Within DFT (r2SCAN), a tungsten-on-hafnium substitution paired with a sulfur-on-oxygen substitution in baddeleyite-type HfO2 (in its lowest form at each charge) (remark: not checked against measurements) is found to have a ΔV_rel (q = +1, E_F = E_V) of 9.8 Å³ and a ΔV_rel (q = +1, E_F = E_C) of 10.7 Å³.